hydroxylated wurtzite ZnO(0001), with 5.6 bridging OH per nm², surface O atom (bonded to 3 Zn, and to Zn of the adsorbate; level with the adsorbate-free surface's top heavy atom) beside the adsorbed product of the step O-H* + ZnEt2 → O-ZnEt* + C2H6, coverage 0.92 per nm² | HSE06 ΔSCF on r2SCAN+rVV10 geometries (remark: its lab check passed, but had no case like this; the slab has an unscreened polarization field; the slab's own field lowers the top's lines by roughly 0.2 eV against the substrate's; the product may have lower forms) | O 1s core-level binding energy (CLBE, from the surface's pre-adsorption vacuum level, aligned to one measured peak): 532.46 eV | XPS chemical shift of O 1s from the substrate component: -0.66 eV
NiAl in Pm-3m, step along [011] on the Al-ended (100) surface, unreconstructed, one layer high | RPBE on rescaled PBEsol geometries (remark: the same calculation in r2SCAN+rVV10 missed its lab check) | formation energy per unit step length extrapolated to the non-interacting step limit from terrace widths between 4.0 and 12.1 Å: 28.8 meV/Å
amorphous oxide with a metal composition of In:Ga:Zn = 5:1:3, O atom (bonded to 1 In, 1 Ga and 1 Zn; 2.85 Å from the defect) at an O vacancy holding one H (charge -1; as H on metal; the missing O was bonded to 2 In, 1 Ga and 1 Zn; nearest metals Ga at 2.0 Å, In at 2.2 Å, In at 2.2 Å, Zn at 2.3 Å and In at 3.4 Å) | r²SCAN (remark: not checked against measurements; a learned potential made the glass; it may ionize in a larger cell; metals trap two of the electrons, and in HSE06 such forms are almost never as stable as charge +1; without the cell's charged background, about 0.2 eV higher per unit of positive charge; with the core hole its sign may differ) | initial-state oxygen 1s core-electron binding energy minus its mean value in the film without defects: -0.45 eV | initial-state oxygen 1s core-electron binding energy minus that of the same atom without the defect: -0.47 eV
bulk LiF in Fm-3m, etch reaction LiF(s) + H2(g) → LiH(g) + HF(g) | rev-vdW-DF2//r2SCAN+rVV10 (remark: only r2SCAN+rVV10 has a lab check's verdict) | overall reaction energy per atom removed: 4.86 eV
H at an O vacancy site in amorphous In Ga oxide with In and Ga in the atomic ratio 1:1, defect charge -1, H bridging Ga and In at 1.64 and 1.91 Å respectively, H to nearest O 2.29 Å | r²SCAN (remark: a learned potential made the glass; this method's wavenumbers just missed their lab check) | highest harmonic vibrational frequency of H: 1811 1/cm | H Bader charge: -0.49 e
reaction MoF<sub>6</sub>* + H* → MoF<sub>5</sub>* + HF* on Si-terminated tetragonal MoSi<sub>2</sub>(112) | rev-vdW-DF2 (remark: this method missed its lab check; a much lower path may exist; only an estimate, as no saddle converged; further bonds break past the saddle) | activation energy relative to the separately adsorbed reactants: 2.24 eV
bare anatase TiO2(101), ordered monolayer of the phosphonic acid C18H39O3P (R-PO(OH)2 → RPO3H* + H*, R = octadecyl, H* on a surface anion), 2.58 molecules per nm², 1 per cell | rev-vdW-DF2 (remark: this kind of calculation missed its lab check; such tilts were far too large) | chain tilt θ<sub>t</sub> away from the perpendicular to the surface: 63 °
AlN(10-10), with one F on each top Al and one H on each top N, after adsorbing 4.3 HF per nm², 0.93 nm² supercell | r2SCAN+rVV10 (remark: a rebuilt layer, which a real surface needn't reach; from a provisional projection) | arithmetic mean of the H-N ICOHP over added H atoms bonded to 1 N: -8.81 eV | average H–N ICOBI of added H atoms coordinated to 1 N: 0.84
HfCl4 adsorbed on Si(111), with one F on each top Si atom, coverage 0.87 per nm², intact | HSE06-D3//r2SCAN+rVV10 (remark: not checked against measurements; an idealized termination; at best metastable, as a reacted form is lower in r2SCAN+rVV10) | adsorption energy E<sub>ads</sub> (negative = exothermic): -0.46 eV
the aqueous conversion of [In(C6H5O2)(H2O)5]²⁺ (octahedral, singlet, ligand bound by 1 phenolic O, protonated at phenolic O) to [In(C6H5O2)(H2O)6]²⁺ (pentagonal bipyramidal, singlet, ligand bound by 1 phenolic O, protonated at phenolic O), balanced by liquid water; ligand, in any protonation state: catecholate | r2SCAN-D4/SMD//B3LYP-D4 with no outer waters (remark: not checked against measurements) | standard free energy change ΔG° at 25 °C: 17.4 kJ mol⁻¹
gaseous CdI | ωB97M-V//PBE0-D3(BJ) | ground-state 2S+1: 2
Si–O bond-breaking reaction of the SiO<sub>2</sub> model cluster Si(OSiH<sub>3</sub>)F<sub>2</sub>-OSiH<sub>3</sub> with HO<sub>2</sub>⁻ (O–O bond retained) in water, 3 extra explicit H2O, [etchant] = 1 M, associative alternative to the lowest pathway found | PBE0-D3(BJ)/SMD//B3LYP-D4 (remark: this method missed its lab check; rough, as a constrained structure stands in for a saddle) | Gibbs energy of activation at 25 °C taken as the largest increase from the reactants or any preceding minimum: 71.3 kJ mol⁻¹